First-principles data

With DFT (r2SCAN), we obtain for Ag2CrO2 in No. 164 an E_f of -1.3 eV/atom.
With DFT (r2SCAN), we obtain for delafossite LaCuO2 in R-3m an E_f of -2.5 eV/atom.
Calculations on TlBi2CuS4 in No. 36 with DFT (r2SCAN) yield an E_f of -0.4 eV/atom.
With DFT-PBE, we obtain for V8Pt in No. 139 an E_f of -0.2 eV/atom.
With DFT (r2SCAN), we obtain for chalcopyrite lithium aluminum telluride an E_f of -0.9 eV/atom.
With DFT (r2SCAN), we obtain for TiNbPt6 in P-6m2 (no spin) an E_f of -0.8 eV/atom.
With DFT-PBE, we obtain for Ni2B2O in No. 139 an E_f of -0.7 eV/atom.
With DFT (LDA), we obtain for Pb3Cl2F4 in No. 139 an E_f of -2.2 eV/atom.
With DFT (r2SCAN), we obtain for Ba2PbUO6 in P21/c an E_f of -2.9 eV/atom.
With DFT (r2SCAN), we obtain for Rh3Zn2Ge in Cmmm an E_f of -0.6 eV/atom.
With r²SCAN+rVV10, we obtain for Ag9GaS6 in No. 198 an E_f of -0.2 eV/atom. Experiment gives Ag9GaS6 (phase not stated) a formation enthalpy of -393.9 kJ/mol (298 K, EMF).
Calculations on RuBe2Si in F-43m with DFT (r2SCAN) yield an E_f of -0.1 eV/atom.
Calculations on strontium disulfide (SrS2) in No. 140 with DFT (r2SCAN) yield an E_f of -1.6 eV/atom.
With DFT (r2SCAN), we obtain for Li2HfF6 in P-31m an E_f of -3.7 eV/atom.
Calculations on CaThSc2Si2 in No. 129 with DFT-PBEsol yield an E_f of -0.6 eV/atom.
Calculations on half-Heusler MnIrSb in F-43m with DFT (r2SCAN) yield an E_f of -0.4 eV/atom.
Calculations on KAg in No. 166 with r²SCAN+rVV10 yield an E_f of 0.1 eV/atom.
With r²SCAN+rVV10, we obtain for Y5IrPt2As2 in Cmcm (no spin) an E_f of -1.4 eV/atom.
With DFT (r2SCAN), we obtain for KNiIn4 in No. 63 an E_f of -0.2 eV/atom.
With DFT (r2SCAN), we obtain for Ba3AuH5 in P63/mmc an E_f of -0.6 eV/atom.
With DFT (r2SCAN), we obtain for Ni2Sn in No. 194 an E_f of -0.1 eV/atom.
Calculations on Ni3VS4 in No. 215 with DFT-PBE yield an E_f of -0.6 eV/atom.
Calculations on LiMg2InO4 in No. 65 with DFT (r2SCAN) yield an E_f of -2.4 eV/atom.
Calculations on LiZn5SiP9 in Pnma with DFT (r2SCAN) yield an E_f of -0.3 eV/atom.
Calculations on K3LaF6 in No. 14 with DFT (r2SCAN) yield an E_f of -3.5 eV/atom.
Calculations on Ru2ZnSi2 in I4/mmm with DFT (r2SCAN) yield an E_f of -0.5 eV/atom.
Calculations on Pt2In3 in P-3m1 with DFT-PBE yield an E_f of -0.5 eV/atom.
With DFT (r2SCAN), we obtain for Ho3NiBi3 in No. 119 an E_f of -0.9 eV/atom.
With DFT (r2SCAN), we obtain for Mn2Co2NiSb2 in No. 115 an E_f of -0.2 eV/atom.
With DFT (r2SCAN), we obtain for PbCu2SiS4 in P3121 an E_f of -0.6 eV/atom.
With DFT (r2SCAN), we obtain for half-Heusler NbIrGe in F-43m an E_f of -0.7 eV/atom.
With DFT (r2SCAN), we obtain for Ra5Cl2F8 in R3m an E_f of -3.8 eV/atom.